r2SCAN+D3(BJ) predicts that Nb2Pt2S7Br (space group Cm) (close pair) (remark: doubtful: the average over energy may be far from the value at the Fermi level itself, and can even change the other way) has a density of states within about 0.4 eV of the Fermi level of 0.374 states/eV per atom.

PBEsol predicts that a neutral Nb-on-Hf antisite in Hf2NbAl (space group P4/mmm) (32-atom cell) has a density of states within about 0.4 eV of the Fermi level of 0.954 states/eV per atom.

SG4 predicts that a B-on-N substitution (BN) in La3ZnN (space group #167) (1 in 6) has a density of states within about 0.4 eV of the Fermi level of 0.818 states/eV per atom.

r2SCAN+SOC predicts that a Pt-on-Pd substitution (Pt_Pd) (next to 10 Pd and 2 V) in VPd8 (space group #139) (1 in 24) has a density of states within about 0.4 eV of the Fermi level of 0.996 states/eV per atom.

LDA gives a neutral N interstitial (N_i) in VW3CN3 (space group #156) (32-atom cell) a density of states within about 0.4 eV of the Fermi level of 0.336 states/eV per atom.

HISS gives In6Se3S5 (space group R3m) a density of states within about 0.4 eV of the Fermi level of 0.280 states/eV per atom.

TM predicts that LaPd5Ge2 (space group #12) has a density of states within about 0.4 eV of the Fermi level of 0.488 states/eV per atom.

HSE06 gives TiNb2C2 (space group #15) a density of states within about 0.4 eV of the Fermi level of 0.423 states/eV per atom.

r2SCAN+rVV10 predicts that a neutral Te-on-Mo antisite (site 2 of 3) in TaMo3Se7Te (space group P3m1) (36-atom cell) has a density of states within about 0.4 eV of the Fermi level of 0.299 states/eV per atom.

PBEsol predicts that a neutral Hf-on-Mg antisite (HfMg) (site 1 of 3) in Mg5HfAu6 (space group #2) (24-atom cell) has a density of states within about 0.4 eV of the Fermi level of 0.417 states/eV per atom.

LDA predicts that Nb6TaMo (space group #63) has a density of states within about 0.4 eV of the Fermi level of 1.260 states/eV per atom.

r2SCAN+rVV10+SOC predicts that a Co-on-Cu substitution (CoCu) (next to 8 Al and 3 Ni) in Ni2Cu4Al9 (space group #164) (1 in 12) has a density of states within about 0.4 eV of the Fermi level of 0.196 states/eV per atom.